DFT results

## CuAu-I ordered InGaAs2 [P-4m2], vacancy of As, an ordered alloy, in its lowest form at each charge
DD-r2SCAN results
remark: not checked against measurements
relaxation volume at charge +1, Fermi level at the top of the valence band: -8.6 Å3
charge-state +1 relaxation volume, Fermi level pinned to the conduction band edge: 7.3 Å3
rate of change of the formation energy with equibiaxial tensile strain in (001), charge +1, Fermi level at the top of the valence band: 31 meV/%
strain coefficient of the formation energy (tension positive) for uniaxial loading along [100] of the tetragonal cell with free lateral relaxation, most negative or least positive over orientations, charge +1, Fermi level at EV: -57 meV/%
max. dE_f/dε over orientations (uniaxial stress ∥ [100], tetragonal cell, tensile ε > 0, q = +1, EF = E_VBM): 88 meV/%

## antiparallel bilayer of PtS2 with its upper layer shifted 1/6 of the cell's long diagonal from AbC CbA stacking, at -2% biaxial strain, sites lettered from the bottom, anions in capitals, AbC AcB is at 1/3
r2SCAN+rVV10 results
remark: not checked against measurements
energy difference relative to the AbC AcB stacking configuration: 56.80 meV per unit cell
van der Waals gap (distance between facing atomic planes): 3.443 Å
electrostatic potential step Δφ across the slab (vacuum above minus below): 12.6 mV

## Pt5TlAs [P4/mmm], geometry optimized at the r²SCAN level
r2SCAN results
⟨vF⟩: 6.68 ×10⁵ m/s

## gas-phase reaction ZnH(SiH3) → Zn(SiH3) + H
ωB97M-V//PBE0-D3(BJ) results
BDE at 298 K: 321.2 kJ/mol
G(products) − G(reactants) at 298 K and 1 bar: 286 kJ/mol
G(products) − G(reactants) at 500 K and 1 bar: 261 kJ/mol
G(products) − G(reactants) at 700 K and 1 bar: 236 kJ/mol

## a Ge dangling bond (backed by two Si and one Ge) near the interface of SiO2 on relaxed Si0.75Ge0.25(001), 1.4 Å into the Si0.75Ge0.25 from interface 1, total charge 0, reaction: Ge• + H2 → Ge-H + H
LC-ωPBE + transition-state theory with a kT/h prefactor results
remark: one path at one site in one model; the released atom ends up bonded, not free; an end point may not be fully relaxed; the reactants have a lower arrangement; the same calculation in HSE06 missed its lab check
log10 of the forward rate constant (s⁻¹) from the ZPE-corrected barrier at 125 °C: -0.8
log10 of the forward rate constant (s⁻¹) from the ZPE-corrected barrier at 400 °C: 5.0

## polar orthorhombic HfO2 (space group Pca2₁), (001) orientation, 0% biaxial strain, uniform P reversal, SA pathway (O across the cation planes) via Pbcm
HSE06 on r2SCAN+rVV10 geometries results
calculated energy gap (at the transition state): 5.97 eV

## Sn:HfO2, tetragonal P42/nmc, 6.25% cation-site substitution with 1.56% O-site vacancies that are not charge-compensated, fully relaxed, single Hf30Sn2O63 SQS
HSE06 results
remark: not checked against measurements; the tetragonal cell is distorted, and is tetragonal only on average
shortest pseudocubic lattice parameter: 5.073 Å
intermediate pseudo-cubic cell parameter: 5.077 Å
largest pseudocubic lattice parameter: 5.207 Å

## C2 adsorbed on Cu(111)
RPBE//rev-vdW-DF2 results
remark: the same calculation in rev-vdW-DF2 missed its lab check
formation energy with CH4(g) and H2(g) as reference states: 5.26 eV

## α-aluminum(III) oxide [R-3c], Ag hopping between interstitial positions, path: the lowest for long-range travel, charge +2
r2SCAN results
remark: not checked against measurements
migration energy ΔEm: 2.12 eV

## amorphous InGaZnO4 of low density (5.24 g/cm³), Zn atom (neighbours O at 1.96, 1.97, 2.15 and 2.44 Å; H at 1.68 Å; nearest metal Zn at 2.50 Å; 1.68 Å from the defect) at interstitial H (charge -1; as H on metal; nearest metals Zn at 1.7 Å, Zn at 1.8 Å, Zn at 2.9 Å, In at 3.0 Å and Ga at 3.6 Å)
HSE06 ΔSCF on r2SCAN geometries results
remark: not checked against measurements; a learned potential made the glass; usually not the lowest form at this charge; includes a lasting rearrangement of the glass; without the cell's charged background, about 0.2 eV higher per unit of positive charge
Zn 2p BE shift vs. mean Zn BE of the defect-free film: 0.10 eV

## H3O⁺-assisted cleavage of the Si–N bond of Si(OH)3-NHSi(OH)3 (a Si3N4 model cluster) by HF in water, 3 additional explicit water molecules, 1 M preassociated etchant, associative pathway
ωB97M-V/SMD//B3LYP-D4 results
remark: this method missed its lab check
ΔG of the reactant complex vs. separated reactants (25 °C): 18.6 kJ/mol
Gibbs energy of the addition intermediate at 25 °C measured from the isolated reactants: -30.0 kJ/mol
Gibbs free energy change ΔG on going from the separated reactants to the second TS (Si–N scission) at 25 °C: -6.3 kJ/mol
ΔG of the product complex vs. separated reactants (25 °C): -75.3 kJ/mol

## In-Ga-Zn oxide (amorphous, 1:3:2 metal atomic ratio), O atom (bonded to 1 In, 1 Ga and 2 Zn; 3.32 Å from the defect) at an O vacancy (charge +2; the missing O was bonded to 1 In, 1 Ga and 1 Zn; nearest metals In at 2.4 Å, Zn at 2.4 Å, Ga at 3.2 Å, Ga at 3.3 Å and In at 3.4 Å)
LAK on r2SCAN geometries results
remark: such values missed their lab check; a learned potential made the glass; includes a lasting rearrangement of the glass
oxygen-17 quadrupolar coupling C_Q: -2.27 MHz